Computed values

With DFT (r2SCAN), we obtain for a (110) slab of GaYF₆ (Fm3̄m) (terminated by 2 F over YGaF₂, from the bulk band edges) a VBM depth below vacuum of 11.9 eV.